DFT results

HSE06@PBE gives HfSn3S4Se4 in Pm a calculated smallest direct gap of 1.464 eV.